We ran LAK on r2SCAN geometries on an O atom (bonded to 1 Ga and 3 Zn; 2.64 Å from the defect) at interstitial H (charge +1; as a hydroxyl; nearest metals Ga at 2.2 Å, Ga at 2.4 Å, Zn at 2.5 Å, Zn at 2.7 Å and Zn at 2.9 Å) in amorphous Ga-Zn oxide (Ga:Zn = 1:2) (remark: such values missed their lab check; a learned potential made the glass) and found that its oxygen-17 quadrupolar coupling C_Q is -3.02 MHz.

When 2D SnSiSe₂ (SnS prototype), top Si+Se, bottom Sn+Se (transition state of coherent polarization reversal at fixed lattice) is calculated with r2SCAN+rVV10 (remark: not checked against measurements), the shortest Sn–Se bond length for 5-coordinate Sn is 2.64 Å, the d_max(Sn–Se) for 5-coordinated Sn is 3.36 Å, the shortest Si–Se bond length for 5-coordinate Si is 2.38 Å and the d_max(Si–Se) for 5-coordinated Si is 3.49 Å.

When the recoil ejection of Si(OH) from the surface of Si₀.₅Ge₀.₅(100):OH,H with OH at the Si and H at the Ge of each dimer, alternating sides of the row (kick along the outward normal to the group Si(OH) as a whole, which has 2 Si-Ge and 1 Si-Si bonds to the surface and whose Si lies 2.13 Å below the highest atom, 1.22 nm² cell at 0 K, one trajectory after a recoil of 8.098 eV) is calculated with r2SCAN molecular dynamics, the rise in potential energy 103.3 fs into the simulation is 6.08 eV and the rise in potential energy 128.52 fs into the simulation is 6.26 eV.

We ran PBEsol + harmonic transition-state theory on rescaled r2SCAN geometries and vibrations on C migration by the interstitial mechanism in NbN (space group P-6m2) (at rest C takes a site of N and pushes that atom out, in the fastest direction, within the (001) plane) (remark: not checked against measurements; most of the impurity would be trapped at vacancies, so a measured diffusivity would be lower) and found that its log10 diffusivity (m²/s, T = 100 °C) is -31.5, its log10 diffusivity (m²/s, T = 400 °C) is -20.3, its log10 diffusivity (m²/s, T = 800 °C) is -15.1, its apparent activation energy of the diffusion coefficient at 400 °C is 1.87 eV and its base-10 logarithm of the Arrhenius prefactor for diffusion in m²/s at 400 °C is -6.3.

When Ga on Si's site at the threading edge (a-type) dislocation in SiC (space group P63mc) (4H polytype, Burgers vector 1/3⟨11-20⟩, line along [0001], glide plane (1-100), lowest core structure found, one defect per 10.1 Å of line) is calculated with r2SCAN, the dNN(Ga) at the dislocation core, q = -1 is 2.00 Å, the q_Löwdin(Ga) at the dislocation core, defect charge q = -1 is 0.44 e, the lowest-energy site to core center distance (q = -1) is 0.9 Å and the ΔV/V (Voronoi) of its most favorable site in the clean core (q = -1) is 36.3 %.

When oxygen vacancy near the a-Y₂O₃/a-SiO₂ interface (1.3 Å into the amorphous Y2O3 from interface 1, total charge 0, reaction: among the atoms of the O vacancy + H2, a step that breaks Y-O, Y-H, Y-O and Y-H and forms Y-H, Y-O, Y-H and Y-H) is calculated with r2SCAN (remark: one path at one site in one model; an end point may not be fully relaxed; not checked against measurements), the IS energy referenced to the separated reactants, neutral site and gas-phase H₂ is -1.91 eV.

When a Re adatom on bare AlN(101̄0) is calculated with PBEsol (remark: the same calculation in r2SCAN+rVV10 missed its lab check on metal adatoms; functionals disagree on its spin), the adatom adsorption energy, E_ads = E(slab+atom) − E(slab) − E(atom) is -3.406 eV.

When HCOOH adsorbed on (CH₃)₃CN-precovered Mo(110) with 1.7 (CH₃)₃CN per nm² (surface cell area 1.75 nm²) is calculated with RPBE//rev-vdW-DF2 (remark: the same calculation in rev-vdW-DF2 missed its lab check on clean surfaces; the clean surface's cell may differ in width), the change in adsorption energy relative to the clean surface (positive = weaker binding) is 0.03 eV.

When the 8-formula-unit SrTiO₃ perovskite supercell with 4 Ba substituted for Sr (one quasi-random cell, (111) film at 0% biaxial strain, space group Cc, pseudocubic axes a ≤ b ≤ c) is calculated with PBEsol (remark: not checked against measurements; for one orientation of the dopants; omits the quantum motion that keeps real SrTiO3 non-polar; includes local shifts around the defects), the average polar displacement of Ti along a is 0.071 Å, the b component of the average Ti polar displacement is 0.078 Å and the average polar displacement of Ti along c is 0.078 Å.

When a polar Pca2_1 Hf₀.₅Zr₀.₅O₂(111) slab between the (0001) faces of two ruthenium electrodes shorted together (6 cation planes thick, ordered alloy, hcp Ru strained to fit the film, abrupt single-domain model, polarization counted from cubic fluorite, polarized from bottom to top, with one added O atom just under cation plane 3 from the bottom (by its place in the cubic fluorite), one per 45 Å², neutral cell, planes counted from the interface that the polarization points away from) is calculated with r2SCAN+rVV10 (remark: not checked against measurements; the defect may be spread over several sites), the out-of-plane polar cation–anion displacement δz in cation plane 1 is 0.41 Å, the out-of-plane polar cation–anion displacement δz in cation plane 2 is 0.54 Å, the out-of-plane polar cation–anion displacement δz in cation plane 3 is 0.23 Å, the out-of-plane polar cation–anion displacement δz in cation plane 4 is 0.14 Å, the out-of-plane polar cation–anion displacement δz in cation plane 5 is 0.16 Å and the out-of-plane polar cation–anion displacement δz in cation plane 6 is 0.20 Å.

When the reaction CH3CHNH* → CH3CNH* + H* on Pt(111) is calculated with RPBE//rev-vdW-DF2 (remark: not checked against measurements), the reaction energy for separately adsorbed reactants and products is -0.50 eV.

When an O vacancy (charge 0; 0.8 Å into the monoclinic HfO2 from the interface; nearest its centre are Hf at 1.7 Å, Hf at 1.8 Å and O at 2.5 Å) in a stack of monoclinic HfO2(001) on amorphous SiO2 is calculated with PBEsol on HSE06 geometries (remark: atoms' shifts narrowly missed their lab check; one small model of the interface), the defect-induced O 1s core-level binding-energy shift without final-state effects, for an individual atom 3.0 Å from the defect centre is 0.07 eV, the defect-induced O 1s core-level binding energy shift (initial-state approximation, single atom at 3.1 Å from the defect centre, 3rd highest in value of 3 groups there) is -0.01 eV, the change in O 1s binding energy on introducing the defect (initial-state model, single-atom value, 2nd highest among 3 kinds of site 3.1 Å from the defect centre) is 0.05 eV, the initial-state O 1s core-level shift (CLS) in binding energy due to the defect for a single atom at 3.1 Å from its centre (highest in value of 3 inequivalent sites there) is 0.11 eV, the defect-induced Hf 4f core-level binding-energy shift without final-state effects, for an individual atom 3.5 Å from the defect centre is -0.02 eV and the defect-induced O 1s core-level binding-energy shift without final-state effects, for an individual atom 3.6 Å from the defect centre is -0.09 eV.

When a Ga atom (bonded to 4 O; 3.85 Å from the defect) at interstitial H (charge +1; as a hydroxyl; nearest metals Zn at 2.3 Å, Ga at 2.4 Å, Zn at 2.8 Å, Ga at 3.0 Å and Ga at 3.1 Å) in non-crystalline Ga-Zn oxide of metal composition Ga:Zn = 2:1 is calculated with r2SCAN (remark: such values missed their lab check; a learned potential made the glass), the ⁷¹Ga NMR quadrupolar coupling parameter C_Q is -10.1 MHz and the EFG asymmetry parameter η is 0.41.

We ran harmonic transition-state theory on RPBE//rev-vdW-DF2 on the reaction Al(C2H5)(dmap)* → Al(C2H5)* + dmap* on Al/Cu-terminated θ-CuAl2(101) (dmap: 1-dimethylamino-2-propoxide) and found that its log₁₀ of the forward rate constant kf (s⁻¹) at 200 °C is 1.2, its log₁₀ of the forward rate constant kf (s⁻¹) at 300 °C is 3.4, its log₁₀ of the forward rate constant kf (s⁻¹) at 400 °C is 5.0 and its log10 of the site-normalized backward rate constant in s⁻¹ at unit coverages, 300 °C is 6.7.

We ran ωB97M-V//r2SCAN+rVV10 on the etch reaction SnF4(s) + 3 H2(g) → SnH3F(g) + 3 HF(g) of solid SnF₄ (space group I4/mmm) (remark: only r2SCAN+rVV10 has a lab check's verdict) and found that its energy of the overall reaction per atom removed is 2.69 eV.

When the reaction Cd* + F* + H2(g) → CdH* + HF(g) at a top Cd atom (originally bonded to 7 F) on CdF₂ (111) (1.50 nm² surface cell) is calculated with rev-vdW-DF2//r2SCAN+rVV10 (remark: not checked against measurements; a state may be metastable), the reaction energy of the ligand's uptake is 1.24 eV.